First-principles data

When the reaction SiH3* + H* → SiH2* + H2(g) (elimination from an adsorbed fragment; the group's H leaves with the other site's H) at an atom of a step's edge and the lower terrace's nearest (Si-SiH3 and C-H) on otherwise H-passivated 4H-SiC(0001̄) surface with bilayer-high steps (surface supercell of 2.62 nm²) is calculated with ωB97M-V//r2SCAN+rVV10 with a CCSD(T) cluster correction (remark: not checked against measurements), the activation barrier is 3.34 eV and the reverse barrier (from the adsorbed products) is 2.55 eV.

We ran r2SCAN+rVV10 on the reaction SiH2I2(g) → SiH2I* + I* (dissociative adsorption) at the two atoms of one dimer (bare Si and bare Si) on otherwise H-terminated Si(001)-(2×1) (surface supercell of 2.36 nm²) (remark: this method missed its lab check on barriers; no saddle was found; the barrier from the intact adsorbed state is unknown) and found that its activation barrier (from the start of the path) is 0.00 eV.

We ran HSE06-D3(BJ)//r2SCAN+rVV10 with a CCSD(T) cluster correction on the etch step (*N)2(*NH)SiF + H2O(g) → (*N)2SiF(OH)···*NH2 (H2O adding across the Si-N back bond (to *NH); biaxially strained by +2%) on β-Si3N4(0001) with 6.0 NH2 and 6.0 NH per nm² (1.56 nm² cell) (remark: r2SCAN+rVV10 missed its lab check on barriers) and found that its activation barrier (from the adsorbed state) is 1.78 eV, its transition-state energy (relative to the separated reactants) is 1.39 eV and its reverse barrier is 0.75 eV.

We ran r2SCAN+rVV10 on the reaction O-H* + RuCpEt(CO)2 → O-RuEt(CO)2* + CpH (RuCpEt(CO)2 = dicarbonyl(cyclopentadienyl)(ethyl)ruthenium) on non-crystalline SiO₂ with 4.1 surface OH groups per square nanometer (supercell area of 1.45 nm²) (remark: this method missed its lab check on barriers; one patch of a glass that a learned potential made; the adsorbed and transition states count from slightly different forms of the surface; the reference surface relaxed to a lower form; the slab has a lower form) and found that its activation barrier (from the adsorbed state) is 1.57 eV.

We ran optB88-vdW//r2SCAN+rVV10 on the reaction Mo(cht)(CO)3 → C10H7MoO3* + H* (by C-H scission, on the surface's metal atoms; Mo(cht)(CO)3 = tricarbonyl(cycloheptatriene)molybdenum) on TiN (100), bare (supercell area of 1.16 nm²) (remark: r2SCAN+rVV10 missed its lab check on barriers; the adsorbed molecule has a nearly broken bond) and found that its activation barrier (from the adsorbed state) is 1.64 eV.

We ran HSE06-D3(BJ)//r2SCAN+rVV10 with a ωB97M-V cluster correction on the reaction SnCl2(g) + H* → SnHCl2* (insertion in a surface bond) at a surface Ge atom on Ge(110)-H surface (surface supercell of 1.36 nm²) (remark: not checked against measurements) and found that its activation barrier (from the adsorbed state) is 1.58 eV, its transition-state energy (relative to the separated reactants) is 0.90 eV and its reverse barrier is 1.64 eV.

When the reaction [C4H10O3P]H* + MoOCl4 → [C4H10O3P]MoOCl3* + HCl at a full inhibitor layer of butylphosphonic acid (bound by BuPO3H2 → PC4H10O3* + ½ H2; 5.4 per nm²) on bare (110) face of tungsten (supercell area of 1.48 nm²) is calculated with rev-vdW-DF2//r2SCAN+rVV10 (remark: not checked against measurements; from a constrained structure, not a true saddle; its electronic state is in doubt; the adsorbed precursor is ionized, so this holds only at about one per cell), the activation barrier (from the adsorbed state) is 3.35 eV.

When the reaction H* + H* → H2(g) (recombinative desorption) at two neighbouring rebonded atoms at a step's foot (Ge-H and Ge-H) on H-terminated Si(001)-(2×1) with rebonded SB steps (surface supercell of 4.73 nm²) is calculated with RPBE//r2SCAN+rVV10 (remark: r2SCAN+rVV10 missed its lab check on barriers), the activation barrier is 1.36 eV, the reverse barrier (from the adsorbed products) is -0.01 eV and the overall barrier (largest rise from any state to a later one, desorption included) is 1.37 eV.

We ran PBE0-D3(BJ) on r2SCAN+rVV10 geometries on the reaction Si-CH3 + HF → Si-F + CH4 of one molecule with one Si-CH3 bond in porous carbon-doped oxide (SiCOH) with a methyl-to-silicon ratio of 2:3 (Si₂₇C₁₈O₄₅H₅₄ supercell) (at the bond site of the lowest-energy saddle point identified) (remark: barely checked against measurements; the glass is a bond-switching model; probably about 0.2 eV too low, to judge by coupled cluster on molecules) and found that its activation barrier (from the molecule's lowest state beside the bond) is 1.88 eV.

When the etch step HBr(g) → Br (on 3 Ru) + H (on 3 Ru) (HBr breaking its H-Br bond) on Ru(0001) at zero adsorbate coverage (cell area 1.01 nm²) is calculated with r2SCAN+rVV10 (remark: not checked against measurements; no saddle was found), the activation barrier (from the start of the path) is 0.00 eV.

We ran rev-vdW-DF2//r2SCAN+rVV10 on the reaction C6H6N* + H2O → aniline + OH* at a full inhibitor layer of aniline (bound by aniline + OH* → C6H6N* + H2O; 3.6 per nm²) on OH-terminated wz-CoO(0001), 5.7 bridge-bonded OH per nm², a model for cobalt's native oxide (supercell area of 1.40 nm²) (remark: r2SCAN+rVV10 missed its lab check on layers' densities and losses; includes a rearrangement of the surface; this method nearly closes the oxide's gap) and found that its activation barrier (from the adsorbed state) is 0.25 eV.

We ran optB88-vdW//r2SCAN+rVV10 on the reaction MoCl5 → MoCl5* (between the inhibitors) at a full inhibitor layer of pivalic acid (bound by tBuCOOH → C5H9O* + O* + ½ H2; 2.6 per nm²) on bare (110) face of molybdenum (supercell area of 1.54 nm²) (remark: not checked against measurements; the adsorbed precursor is ionized, so this holds only at about one per cell; the top may be a constrained point on the way into the layer) and found that its activation barrier (from the adsorbed state) is 0.40 eV.

When the reaction Si-O + HF → Si-F + H-O of one molecule with one Si-O bond in glassy Hf₂Si₂O₅N₂ (at one 1.6 Å bond picked for a low transition state, with the attacked Si bonded to 3 O and 1 N, and the leaving O to 1 Si and 1 Hf at an angle of 137° to the bond) is calculated with r2SCAN on r2SCAN+rVV10 geometries (remark: barely checked against measurements; a learned potential made the glass; other bonds change too; probably about 0.2 eV too low, to judge by coupled cluster on molecules; the search is unsure in glasses with a metal; the highest of 2 saddles; includes the molecule's move from another atom, where it may react more easily; the attacked bond doesn't fully break), the activation barrier (from the molecule's lowest state beside the bond) is 0.06 eV.

When the reaction O-H* + SiH3(NSi2H6) → O-SiH3* + disilazane (first ligand exchange) on hydroxylated m-HfO₂(1̄11), OH_t = 2.3 nm⁻² and OH_br = 2.3 nm⁻² (t = terminal, br = bridging) (surface supercell of 1.31 nm²) is calculated with r2SCAN+rVV10 (remark: this method missed its lab check on barriers; a more strongly bound state lies off this path; other bonds change too), the activation barrier (from the adsorbed state) is 0.30 eV.

We ran r2SCAN+rVV10 on the reaction NH2* + H* → NH3(g) (recombinative desorption) at two neighbouring top atoms (In-NH2 and Ga-H) on H-precovered GaN(0001), reaction site excepted (H on 3 of every 4 surface atoms, 1.05 nm² slab cell) (remark: this method missed its lab check on barriers; the surface rearranged as it relaxed) and found that its activation barrier is 2.04 eV, its reverse barrier (from the adsorbed products) is 1.76 eV and its overall barrier (largest rise from any state to a later one, desorption included) is 2.18 eV.

When the reaction Si-CH3 + HCl → Si-Cl + CH4 of one molecule with one Si-CH3 bond in Si₂₂C₂₂O₃₃H₆₆ supercell representing low-k OSG (SiCOH) with one terminal methyl per Si (at the bond site of the lowest-energy saddle point identified) is calculated with r2SCAN+rVV10 (remark: barely checked against measurements; the glass is a bond-switching model; probably about 0.2 eV too low, to judge by coupled cluster on molecules), the activation barrier (from the molecule's lowest state beside the bond) is 1.50 eV.